Computed values

r2SCAN meta-GGA predicts that In2GaAsPSb (Cm) has a lowest zone-center optical phonon frequency (negative if imaginary) of 50.01 1/cm. r2SCAN meta-GGA predicts that BaAuO2 (P63/mmc) (+1.12% shear strain between [0001] and [11-20]) has a lowest zone-center optical phonon frequency (negative if imaginary) of 25.06 1/cm. HSE06 hybrid DFT gives Sn$_2$CGe (P6$_3$mc) a lowest zone-center optical phonon frequency (negative if imaginary) of 40.60 1/cm. GAM predicts that Ti3MgC (Pm-3m) (on the lattice of Ti3AlC) has a lowest zone-center optical phonon frequency (negative if imaginary) of 146.4 1/cm. PET-OMat-S (machine-learned potential) predicts that Ga$_3$AlP$_2$Sb$_2$ (P3m1) (-2% uniaxial strain along [11-20]) has a lowest zone-center optical phonon frequency (negative if imaginary) of 36.70 1/cm. DFT-LDA predicts that SiTe$_2$ (Ibam) (-0.75% biaxial strain in the (001) plane) has a lowest zone-center optical phonon frequency (negative if imaginary) of 50.00 1/cm. r2SCAN meta-GGA gives Cs2Al2As2S (C2/m) (at 8 GPa) a lowest zone-center optical phonon frequency (negative if imaginary) of 67.21 1/cm. PET-OMAD-S (machine-learned potential) predicts that CuZn2Al (Pmmn) (remark: doubtful: it relaxed to a cell whose proportions differ from the given one's by over 8%) has a lowest zone-center optical phonon frequency (negative if imaginary) of 76.27 1/cm. r2SCAN meta-GGA predicts that ScTiP2 (R-3m) has a lowest zone-center optical phonon frequency (negative if imaginary) of 195.5 1/cm. PET-OMat-S (machine-learned potential) predicts that ZrAl$_2$Mn$_3$ (P4/mmm) (remark: doubtful: it relaxed to a cell whose proportions differ from the given one's by over 8%) has a lowest zone-center optical phonon frequency (negative if imaginary) of 123.4 1/cm. rVV10 gives HPbSeCl (C2/m) (+3% biaxial strain in the (001) plane) a lowest zone-center optical phonon frequency (negative if imaginary) of 28.38 1/cm. SevenNet-0 (machine-learned potential) predicts that AlLaNi2As2 (P-3m1) has a lowest zone-center optical phonon frequency (negative if imaginary) of 56.86 1/cm.